r²SCAN run on CuAsSe (Pnma) finished: quadrupole coupling size (As) = 132 MHz, highest NQR line (As) = 66.8 MHz, field gradient Vzz (Se) = 35.0 ×10²¹ V/m², field gradient's asymmetry (Se) = 0.13
r²SCAN run on Ti3TaZn (C2/m) finished: sizes of spin moments (with spin-orbit coupling, Ta) = 0.19 μB
r²SCAN run on Sc3Zr2In3 (Immm) (remark: metallic, and in good metals electrons carry most of the heat) finished: bulk over shear modulus = 1.79, longitudinal sound speed = 4.76 km/s, transverse sound speed = 2.69 km/s, mean sound speed = 2.99 km/s, Debye temperature = 316 K, minimum lattice thermal conductivity = 0.71 W/(m K)
HSE run on Sr2PdTiO6 (P21/c) finished: computed least direct gap = 2.36 eV, computed band gap with spin-orbit coupling = 2.32 eV